{"compound": "Pt₆AgAu", "space_group": "P4/mmm, tetragonal", "system": "(001)-plane biaxial strain: +3%", "method": "r2SCAN", "lattice strain Δd/d_0 of the (001) planes [%]": -4.189}